{"formula": "LaVI5O16", "sg": "P21/c, no. 14", "xc": "PBE0", "lattice parameter along the a axis [Å]": 7.561, "lattice constant b [Å]": 18.152, "cell length c [Å]": 12.720, "lattice angle β [deg]": 124.22}
{"formula": "cubic AlP", "xc": "HSE06+D3", "lattice parameter along the a axis [Å]": 5.420, "measured": "a = 5.451 Å (sphalerite, 298 K)"}
{"formula": "Li", "sg": "Im-3m", "xc": "r2SCANh", "lattice parameter along the a axis [Å]": 3.477, "measured": "a = 3.49 Å (bcc)"}
{"formula": "B2 HfCo", "sg": "Pm-3m", "xc": "DFT-r2SCAN", "lattice parameter along the a axis [Å]": 3.168, "measured": "a = 3.165 Å (primitive cubic, powder, mechanically alloyed)"}